Calculated properties

1. MgCdS2 in P-4m2, (100) surface: r2SCAN meta-GGA surface energy 0.57 J/m2
2. CsInSb4 (013) surface in Pnma: r2SCAN+rVV10 surface energy 0.51 J/m2
3. calcium metagermanate (CaGeO3) in I41/a, (100) surface plane: r2SCAN meta-GGA surface energy 2.11 J/m2
4. InNbO3 (0001) surface in R-3: r2SCAN meta-GGA surface energy 0.04 J/m2
5. LaSc2Te4 (023) surface in Cmcm: r2SCAN+rVV10 surface energy 0.62 J/m2
6. AlBeCu6 (111) surface in Fm-3m: r2SCAN meta-GGA surface energy 1.53 J/m2
7. GaNO2Zn2 (01-13) surface in P3m1: r2SCAN meta-GGA (remark: may be polar) surface energy 1.61 J/m2
8. F7PSi (311) surface in P213: r2SCAN+rVV10 surface energy 0.11 J/m2
9. Cs3TaTe4 in Pnma, (100) surface: r2SCAN+rVV10 surface energy 0.27 J/m2
10. C2KN7Na4 (11-1) surface in C2/m: r2SCAN meta-GGA (remark: may be polar) surface energy 0.66 J/m2
11. Cl6TlV (20-3) surface in C2/c: r2SCAN+rVV10 surface energy 0.22 J/m2
12. Y4Si3H4Br4F10 in P-1, (010) surface: r2SCAN meta-GGA surface energy 0.34 J/m2
13. ZnGaAlSiN4 in I-4, (102) surface: r2SCAN meta-GGA surface energy 2.36 J/m2
14. STe4 (11-20) surface in P3221: r2SCAN+rVV10 surface energy 0.26 J/m2
15. KNaMg2H2F4 in P4/mmm, (210) surface: r2SCAN+rVV10 surface energy 0.78 J/m2
16. Cl5CsGe2 (100) surface in Pmn21: r2SCAN+rVV10 surface energy 0.11 J/m2
17. GdNbO3 in Pca21, (011) surface: r2SCAN meta-GGA (remark: may be polar) surface energy 1.59 J/m2
18. N4OSi3Zn (010) surface in Cc: r2SCAN meta-GGA surface energy 1.61 J/m2
19. BrF5Sr (10-1) surface in P21/m: r2SCAN meta-GGA surface energy 0.17 J/m2
20. HfTi2Nb4Mo in R3m, (0001) surface: r2SCAN meta-GGA surface energy 2.34 J/m2
21. barium metavanadate (BaV2O6) in C2/m, (001) surface plane: r2SCAN+rVV10 surface energy 0.42 J/m2
22. O26Sn7Ti6 (100) surface in C2/c: r2SCAN meta-GGA surface energy 1.15 J/m2
23. RhYZr (112) surface in Pnma: DFT (PBEsol) surface energy 1.53 J/m2
24. AsBi2I3STe2 (11-20) surface in P3m1: r2SCAN+rVV10 surface energy 0.41 J/m2
25. palladium dioxide (PdO2) in Pbcn, (100) surface plane: r2SCAN+rVV10 surface energy 1.90 J/m2
26. Al2HgSb4Si (100) surface in I-4: r2SCAN meta-GGA (remark: perhaps lowered by a distortion) surface energy 0.61 J/m2
27. sinoite (disilicon dinitride oxide), (100) surface plane: r2SCAN+rVV10 surface energy 2.89 J/m2
28. 2H-VTe2 in P63/mmc, (0001) surface: r2SCAN+rVV10 surface energy 0.18 J/m2
29. Ga2KTe3Tl (021) surface in C2/m: r2SCAN+rVV10 surface energy 0.37 J/m2
30. corundum-type vanadium sesquioxide (10-14) surface: r2SCAN meta-GGA surface energy 1.61 J/m2
31. Fe2Ni (102) surface in I4/mmm: r2SCAN meta-GGA surface energy 2.27 J/m2
32. calcium tungstate (CaWO4) in C2/m, (010) surface plane: r2SCAN meta-GGA surface energy 0.36 J/m2